First-principles data

At the DFT-PBE level, beta′-AgCd shows a DOS within ~0.2 eV of E_F of 0.267 states/eV per atom, an average v_F of 14.91 10⁵ m/s, a direction-averaged ω_p of 8.954 eV and a ⟨ρλ⟩ (orientational average) of 9.312 10⁻¹⁶ Ω m².
According to DFT-PBEsol, Ni2InSb (Pmma) has a DOS within ~0.2 eV of E_F of 0.466 states/eV per atom.
At the DFT-PBE level, rhombohedral NiMn (R3̄m, rhombohedral) (remark: doubtful) shows a DOS within ~0.2 eV of E_F of 1.634 states/eV per atom and an average v_F of 2.791 10⁵ m/s.
At the DFT (LDA) level, PdSnSb2 (R3m) shows a DOS within ~0.2 eV of E_F of 0.408 states/eV per atom and an average v_F of 7.153 10⁵ m/s.